r²SCAN gives tetragonal Zr₅Rh₄Zn (space group No. 123) a rigidity modulus of 39.3 GPa, a Young's modulus of elasticity of 109 GPa, a Poisson's ratio (μ) of 0.39, a density ρ of 8.71 g/cm³, a hydrostatic bulk modulus of 159 GPa and a Ranganathan–Ostoja-Starzewski anisotropy index of 0.18.
r²SCAN gives orthorhombic Pd₂PtGa (space group No. 69) a rigidity modulus of 48.5 GPa, a Young's modulus of elasticity of 134 GPa, a Poisson's ratio (μ) of 0.38, a density ρ of 13.4 g/cm³, a hydrostatic bulk modulus of 186 GPa and a Ranganathan–Ostoja-Starzewski anisotropy index of 0.53.
r2SCAN+rVV10 predicts that tetragonal Sr₄As₂O (space group No. 139) has a rigidity modulus of 36.7 GPa, a Young's modulus of elasticity of 89.5 GPa, a Poisson's ratio (μ) of 0.22, a density ρ of 4.52 g/cm³, a hydrostatic bulk modulus of 52.9 GPa and a Ranganathan–Ostoja-Starzewski anisotropy index of 0.14.
r²SCAN gives hexagonal Y₃FeGa₃Sn₂ (space group No. 189) a rigidity modulus of 43.1 GPa, a Young's modulus of elasticity of 108 GPa, a Poisson's ratio (μ) of 0.25, a density ρ of 6.53 g/cm³, a hydrostatic bulk modulus of 72.8 GPa and a Ranganathan–Ostoja-Starzewski anisotropy index of 0.76.
r²SCAN predicts that trigonal Li₆Gd₂UN₆ (space group No. 162) has a rigidity modulus of 75.7 GPa, a Young's modulus of elasticity of 187 GPa, a Poisson's ratio (μ) of 0.24, a density ρ of 6.50 g/cm³, a hydrostatic bulk modulus of 116 GPa and a Ranganathan–Ostoja-Starzewski anisotropy index of 0.72.
r²SCAN gives Ba2RhAgGa (space group P4/nmm) a rigidity modulus of 12.7 GPa, a Young's modulus of elasticity of 32.2 GPa, a Poisson's ratio (μ) of 0.27, a density ρ of 5.69 g/cm³, a hydrostatic bulk modulus of 17.0 GPa and a Ranganathan–Ostoja-Starzewski anisotropy index of 3.7.
r2SCAN+rVV10 gives C10H18AgN3O6 (space group P-1) a rigidity modulus of 7.1 GPa, a Young's modulus of elasticity of 18.8 GPa, a Poisson's ratio (μ) of 0.33, a density ρ of 1.93 g/cm³, a hydrostatic bulk modulus of 16.0 GPa and a Ranganathan–Ostoja-Starzewski anisotropy index of 3.6.
r²SCAN gives tetragonal Ta₄NbW₅ (space group No. 123) a rigidity modulus of 71.6 GPa, a Young's modulus of elasticity of 196 GPa, a Poisson's ratio (μ) of 0.37, a density ρ of 17.1 g/cm³, a hydrostatic bulk modulus of 253 GPa and a Ranganathan–Ostoja-Starzewski anisotropy index of 0.14.
r²SCAN predicts that tetragonal BaAuAlGe₂ (space group No. 107) has a rigidity modulus of 36.5 GPa, a Young's modulus of elasticity of 93.2 GPa, a Poisson's ratio (μ) of 0.28, a density ρ of 7.41 g/cm³, a hydrostatic bulk modulus of 69.6 GPa and a Ranganathan–Ostoja-Starzewski anisotropy index of 0.31.
r²SCAN gives Hg3S2F2 (space group I213) a rigidity modulus of 10.3 GPa, a Young's modulus of elasticity of 28.4 GPa, a Poisson's ratio (μ) of 0.38, a density ρ of 8.53 g/cm³, a hydrostatic bulk modulus of 39.5 GPa and a Ranganathan–Ostoja-Starzewski anisotropy index of 3.7. In the lab, it shows a density of 8.68 g/cm³ (powder, X-ray density).
r²SCAN gives Hf3RuAl3Ge2 (space group P-62m) a rigidity modulus of 70.9 GPa, a Young's modulus of elasticity of 183 GPa, a Poisson's ratio (μ) of 0.29, a density ρ of 9.41 g/cm³, a hydrostatic bulk modulus of 143 GPa and a Ranganathan–Ostoja-Starzewski anisotropy index of 0.34.
r²SCAN predicts that rhombohedral Mg₂Ni₃In₂ (space group No. 160) has a rigidity modulus of 51.6 GPa, a Young's modulus of elasticity of 132 GPa, a Poisson's ratio (μ) of 0.28, a density ρ of 6.72 g/cm³, a hydrostatic bulk modulus of 97.9 GPa and a Ranganathan–Ostoja-Starzewski anisotropy index of 0.10.
r2SCAN+U gives MnSb2O6 (space group P-31m) a rigidity modulus of 59.9 GPa, a Young's modulus of elasticity of 156 GPa, a Poisson's ratio (μ) of 0.30, a density ρ of 5.96 g/cm³, a hydrostatic bulk modulus of 117 GPa and a Ranganathan–Ostoja-Starzewski anisotropy index of 0.77.
r2SCAN+U gives monoclinic Ni₂Si(P₂O₇)₂ (space group No. 15) a rigidity modulus of 53.1 GPa, a Young's modulus of elasticity of 130 GPa, a Poisson's ratio (μ) of 0.22, a density ρ of 3.32 g/cm³, a hydrostatic bulk modulus of 75.9 GPa and a Ranganathan–Ostoja-Starzewski anisotropy index of 0.31.
r²SCAN predicts that cubic Li₉NS₃ (space group No. 221) has a rigidity modulus of 42.9 GPa, a Young's modulus of elasticity of 100 GPa, a Poisson's ratio (μ) of 0.17, a density ρ of 1.74 g/cm³, a hydrostatic bulk modulus of 50.0 GPa and a Ranganathan–Ostoja-Starzewski anisotropy index of 0.10.
r2SCAN+rVV10 gives AgZn2GaTe4 (space group I-42m) a rigidity modulus of 21.2 GPa, a Young's modulus of elasticity of 55.9 GPa, a Poisson's ratio (μ) of 0.32, a density ρ of 5.84 g/cm³, a hydrostatic bulk modulus of 51.0 GPa and a Ranganathan–Ostoja-Starzewski anisotropy index of 0.75.